First-principles data

DFT (r2SCAN) gives Sn3HfO8 [C2/m] a volume of 12.2 Å³/atom.
r²SCAN+D3(BJ)-ATM gives Zn5S3Te2 [R3m] (remark: doubtful: it includes the strain energy of another functional's geometry) a formation energy of -0.76 eV/atom.
DFT (PBEsol) predicts that MoFr2OI5 [I4mm] (-3% uniaxial strain along [110]) (remark: not the ground state; without LO-TO splitting) has a highest zone-center phonon frequency of 961 cm-1.
hybrid DFT (HSE06) gives Be3Zn5S5Se3 [P3m1] a calculated smallest direct gap of 2.834 eV.
hybrid DFT (HSE06) gives Al2BP2As [I-4m2] (-2.4% biaxial strain in the (001) plane) a calculated smallest direct gap of 1.621 eV.
SevenNet-0 (machine-learned potential) gives BiTaLu2O8 [C2] a volume of 12.6 Å³/atom.
rVV10 gives Pb2STe [Pmn21] (remark: without LO-TO splitting) a highest zone-center phonon frequency of 173 cm-1.
DFT (r2SCAN) gives InGa2BSb3P [Cm] a volume of 25.3 Å³/atom.